m-HfO$_2$, palladium-on-hafnium substitution, total spin moment of 0 μB in the -2 charge state and 1 μB in the -3 charge state by r2SCAN meta-GGA (remark: the host also self-traps holes; such energies were too low in their lab check) => vertical emission energy if radiative (hole capture at charge -3) 2.49 eV
diamond cubic Si (Fd-3m), Au on Si's site next to In on Si's site, net spin 2 μB at charge 0 and 1 μB at charge -1 by HSE06 hybrid DFT (remark: the spin is unsure; such energies were too low in their lab check) => vertical emission energy if radiative (electron capture at charge 0) 0.36 eV, vertical photoionization energy (electron release from charge -1) 0.63 eV, vertical emission energy if radiative (hole capture at charge -1) 0.51 eV, vertical photoionization energy (hole release from charge 0) 0.78 eV
4H-SiC, titanium interstitial, total spin moment of 0 μB in the +4 charge state and 1 μB in the +3 charge state by DD-r2SCAN (remark: an unsure charge correction; such values missed their lab check) => vertical emission energy if radiative (electron capture at charge +4) 2.75 eV, vertical photoionization energy (hole release from charge +4) 0.75 eV
β-Si$_3$N$_4$, pair made of a silicon-on-nitrogen antisite defect and a nitrogen vacancy, first N site 3-coordinate by Si, mean 1.73 Å, second N site 3-coordinate by Si, mean 1.74 Å, spin-only moments 0 μB (charge +2) and 1 μB (charge +1), charge +1 in a higher-lying local minimum by r2SCAN meta-GGA (remark: such energies were too low in their lab check) => vertical emission energy if radiative (electron capture at charge +2) 1.91 eV, vertical photoionization energy (electron release from charge +1) 3.75 eV, vertical emission energy if radiative (hole capture at charge +1) 1.24 eV, vertical photoionization energy (hole release from charge +2) 3.08 eV